DFT results

- atomic H adsorbate on the Si termination of Mo3Si(110) after preadsorption of O to an areal density of 11.8 atoms/nm², in-plane cell area 1.35 nm²: rev-vdW-DF2 (remark: the surface itself rearranges; the layer has a lower arrangement that the search missed) shortest H–Si bond length between adsorbate and surface 1.50 Å